HfZrTi4N6 (P3m1, #156), neutral N vacancy (site 5 of 6), 48 atoms/cell by r²SCAN+SOC -> density of electronic states g(E) within roughly 0.4 eV on either side of the Fermi level 0.388 states/eV per atom
Y3CuO (Cmcm, #63), neutral O vacancy, 30 atoms/cell by DFT-HSE06 -> density of electronic states g(E) within roughly 0.4 eV on either side of the Fermi level 0.670 states/eV per atom
Ti2NbAl9 (Immm), neutral N interstitial, 36-atom cell by DFT-PBEsol -> density of electronic states g(E) within roughly 0.4 eV on either side of the Fermi level 0.318 states/eV per atom
SrPtAl2 (R-3m), neutral Pt-on-Al antisite, 32-atom cell by HISS -> density of electronic states g(E) within roughly 0.4 eV on either side of the Fermi level 0.402 states/eV per atom
La2Pd3IrSn4 (C222, #21), Ni replacing Pd (4-fold site), substitution level 1/9 by optB88-vdW -> density of electronic states g(E) within roughly 0.4 eV on either side of the Fermi level 0.618 states/eV per atom
LaZnC (C2/m, #12), Au replacing Zn, substitution level 1/8 by HSE12s -> density of electronic states g(E) within roughly 0.4 eV on either side of the Fermi level 0.595 states/eV per atom
BaPt2P (I41/amd, #141), Se replacing P, substitution level 1/8 by DFT-r2SCAN -> density of electronic states g(E) within roughly 0.4 eV on either side of the Fermi level 0.274 states/eV per atom
CuAu3Ag2In4Sn2 (Fmm2, #42) by r²SCAN+SOC -> density of electronic states g(E) within roughly 0.4 eV on either side of the Fermi level 0.344 states/eV per atom
Sc3Ru2Ni (P4/mmm) by v2-sregTM -> density of electronic states g(E) within roughly 0.4 eV on either side of the Fermi level 0.536 states/eV per atom
Ga6N3P2As (Pm, #6), neutral N vacancy (site 3 of 3), 24 atoms/cell by DFT-HSE06 -> density of electronic states g(E) within roughly 0.4 eV on either side of the Fermi level 0.100 states/eV per atom
Hf2Ti2BiSb (I4mm, #107) by r²SCAN+D3(BJ)-ATM+SOC -> density of electronic states g(E) within roughly 0.4 eV on either side of the Fermi level 0.637 states/eV per atom
Pd5Se4 (P21/c, #14) by HISS -> density of electronic states g(E) within roughly 0.4 eV on either side of the Fermi level 0.317 states/eV per atom
Sc2NiGa (P4/mmm, #123), neutral Ni vacancy, 32 atoms/cell by DFT-PBEsol -> density of electronic states g(E) within roughly 0.4 eV on either side of the Fermi level 0.659 states/eV per atom
Hf6B3N2 (C2/m, #12) by DFT-r2SCAN -> density of electronic states g(E) within roughly 0.4 eV on either side of the Fermi level 0.319 states/eV per atom
NbCo2Pt (P4/mmm, #123), neutral Nb antisite on the Pt site, 32 atoms/cell by DFT-r2SCAN -> density of electronic states g(E) within roughly 0.4 eV on either side of the Fermi level 0.513 states/eV per atom, spin polarization near the Fermi level -14.52 %, total magnetization of the cell 10.34 Bohr magnetons, highest spin moment of any atom 0.974 Bohr magnetons
Pt3Cu2Al3 (P4mm, #99), neutral Cu vacancy (next to 4 Al and 8 Pt), 32 atoms/cell by HSEsol -> density of electronic states g(E) within roughly 0.4 eV on either side of the Fermi level 0.289 states/eV per atom
Ge5Si2C (Cmm2, #35) by GFN1-xTB (tight binding) -> density of electronic states g(E) within roughly 0.4 eV on either side of the Fermi level 0.251 states/eV per atom
Ti5WRu6 (Immm) by DFT-PBEsol -> density of electronic states g(E) within roughly 0.4 eV on either side of the Fermi level 0.764 states/eV per atom
Ti3Nb2Ru6Al (Pmm2) by DFT-HSE06 (remark: doubtful: the average over energy may be far from the value at the Fermi level itself, and can even change the other way) -> density of electronic states g(E) within roughly 0.4 eV on either side of the Fermi level 0.247 states/eV per atom
Ca2PdZn4Si3 (P-4m2, #115), Al replacing Zn (site 1 of 3), substitution level 1/12 by EV93 -> density of electronic states g(E) within roughly 0.4 eV on either side of the Fermi level 0.298 states/eV per atom
Ba2Pt5Au5 (Pmmm, #47), Pd replacing Au (6-fold site), substitution level 1/10 by DFT-r2SCAN -> density of electronic states g(E) within roughly 0.4 eV on either side of the Fermi level 0.472 states/eV per atom
Ba3Cu2Si4 (C2/m, #12), neutral Si antisite on the Cu site, 27 atoms/cell by MS1 -> density of electronic states g(E) within roughly 0.4 eV on either side of the Fermi level 0.432 states/eV per atom
Y6BS5 (C2/m, #12), neutral native S interstitial, 36 atoms/cell by vdW-DF-cx -> density of electronic states g(E) within roughly 0.4 eV on either side of the Fermi level 0.333 states/eV per atom
Y2IrNi (Fm-3m, #225), Zr replacing Y, substitution level 1/16 by r²SCAN+rVV10+SOC -> density of electronic states g(E) within roughly 0.4 eV on either side of the Fermi level 0.554 states/eV per atom